Computed values

When C20H28Cl2O4 (space group P2_1/c, #14) is calculated with DD-r2SCANH, the calculated minimum direct energy gap is 6.888 eV. When In4SiS4 (space group Cc, #9) is calculated with DFT-HSE06, the calculated minimum direct energy gap is 0.976 eV.